Q: What does HSE give for CuAlW2O8 [P2/c]?
A: The calculated least direct gap is 1.89 eV, the calculated band gap with spin-orbit coupling is 1.68 eV and the calculated least direct gap with spin-orbit coupling is 1.84 eV.